crystal & symmetry & method & volume [Å³ per atom] \\
\hline
CoFeNi & P4/mmm & MEAM (force field) & 11.3 \\
Fe3Co2NiGe3 & Amm2 & DFT (PBEsol) & 12.1 \\